DFT results

formula; symmetry; functional; remark; ω_max(Γ) [cm-1]
titanium tantalum germanide TiTaGe2; Amm2, no. 38; DFT (PBE); without LO-TO splitting; 302
GaAlS3; C2/m; DFT (PBE); without LO-TO splitting; 398
CoNi2Cu2; I4/mmm; MACE-MPA-0 (machine-learned potential); without LO-TO splitting; 256
lutetium yttrium nickel antimonide LuY2Ni3Sb3; P3m1, no. 156; DFT (PBE); without LO-TO splitting; 206
Fe-Co-Ni compound FeCo2Ni; I-4m2, no. 119; EAM (force field); without LO-TO splitting; 312
Pb4SnS3Te2; I4mm; DFT (PBE); without LO-TO splitting; 203
Bh CoPt; P-6m2, no. 187; MACE-MPA-0 (machine-learned potential); without LO-TO splitting; 227
Au-Cu-Sn compound AuCuSn2; P-3m1, no. 164; DFT (PBEsol); without LO-TO splitting; 211
ZnSiN2 (zinc silicon nitride); R3m, no. 160; PET-OMAD-S (machine-learned potential); without LO-TO splitting; 1009
Mo3Ag2; C2/m; DFT (PBEsol); without LO-TO splitting; 211
tantalum tungsten carbide Ta5WC6; Cmmm, no. 65; PET-OMAD-S (machine-learned potential); without LO-TO splitting; 663
MgZn5O6; P31m; MACE-MPA-0 (machine-learned potential); without LO-TO splitting; 506
Fe-Ni compound Fe4Ni; C2/m, no. 12; PET-OMat-S (machine-learned potential); without LO-TO splitting; 292
cobalt nickel aluminum arsenide CoNiAlAs; Pmc21, no. 26; DFT-LDA; without LO-TO splitting; 383
Sn2SiGe3; P3m1, no. 156; PET-OMAD-S (machine-learned potential); without LO-TO splitting; 336
CoCu; R-3m; PET-OMat-S (machine-learned potential); without LO-TO splitting; 270